Calculations on monoclinic RhAsP [P2₁/c] with r2SCAN yield a formation energy of -0.68 eV per atom.
With MACE-MPA-0+D3(BJ) (machine-learned potential), we obtain for monoclinic Sc₂Bi₂Sb₂Te₉ [Cm] a formation energy of -0.52 eV per atom.